Compound  Space group  System  Functional  Lowest zone-center optical phonon frequency (negative if imaginary) [cm⁻¹]  Mean electronic dielectric constant ε$_∞$
ordered Sn$_{0.5}$Si$_{0.5}$O$_2$  Cmmm, orthorhombic  uniaxial [100] strain of -0.5%  PBE  139.5  4.144
Ba2F2ClI  P4mm  +1% uniaxial strain along [110], other dimensions held  PBEsol  59.99  3.342